Calculated properties

4H-SiC, molybdenum replacing silicon (Mo_Si), 1×10²⁰ cm⁻³ neutral defects on silicon k sites in 4H, 2 unpaired spins each, averaged over crystal directions by HSE06 (partly with r2SCAN force constants) + T-matrix and Boltzmann transport (remark: the same calculation in r2SCAN missed its lab check; leaves out scattering by the defect's spin or reorientation; from a small supercell, whose images affect the defect strongly) => drop in κ_lat at T = 300 K 62 %, 300 K thermal resistivity rise due to defects 3.5 m K/kW